DFT results

| Formula | System | Functional | Remark | Log10 of the uptake rate on W(110) over that on Si3N4 (150 °C) | Log10 of the uptake rate on W(110) over that on Si3N4 (250 °C) | Log10 of the uptake rate on W(110) over that on Si3N4 (350 °C) |
|---|---|---|---|---|---|---|
| bare W(110) versus amorphous Si₃N₄ with 4.3 NH₂ and 4.3 NH per nm² | initial uptake of tricarbonyl(cycloheptatriene)molybdenum after the inhibitor (dimethylamino)trimethylsilane (100 Pa; a full layer wherever it stays), p_precursor = 10 Pa | transition-state theory on r2SCAN+rVV10 (no better than guessing on published processes) | this method missed its lab check on sticking probabilities; first steps on ideal surfaces, not a film's selectivity; one patch of a glass that a learned potential made; the slab has a lower form; this approach missed its lab check on selectivity; uptake on W(110) is rough | -1.4 | -1.7 | -1.9 |